First-principles data

Crystal	Case	Method	Remark	Atomic s spin population ρs in the PAW sphere [electrons]	p-electron spin moment of the atom within its PAW sphere [electrons]	Atomic d spin population ρd within the PAW radius [electrons]
amorphous Ga-Zn-O with Ga:Zn = 1:5	Zn atom (neighbours O at 1.89, 2.00, 2.01 and 2.05 Å; nearest metal Zn at 2.82 Å; 2.89 Å from the defect) at interstitial H (charge 0; as H on metal; nearest metals Zn at 1.8 Å, Zn at 1.8 Å, Zn at 2.7 Å, Zn at 2.9 Å and Zn at 2.9 Å)	LAK on r2SCAN geometries	a learned potential made the glass; this form is never the stable one in HSE06	-0.001	-0.001	0.002